crystal, symmetry, theory, calculated onset above band gap [eV], onset of direct absorption at 10 per μm [eV], direct absorption at 589 nm [per μm], efficiency of an ideal solar cell 0.5 μm thick by direct absorption [%]
Bi₂Mg₂NaCs, "P4mm, tetragonal", r2SCAN+rVV10 shifted to the HSE06 gap, 0.14, 2.09, 11, 19.2
CuKSbBr₆, "C2, monoclinic", r2SCAN+rVV10 shifted to the HSE06 gap, 0.11, 3.98, 1.9, 21.9
Ni₂ZnO₄, "I4₁/amd, tetragonal", r2SCAN+U shifted to the HSE06 gap, 0.36, 2.12, 8.4, 17.9
CuRbCsAs, "P2₁/m, monoclinic", r2SCAN+rVV10 shifted to the HSE06 gap, 0.20, 2.46, 1.8, 22.4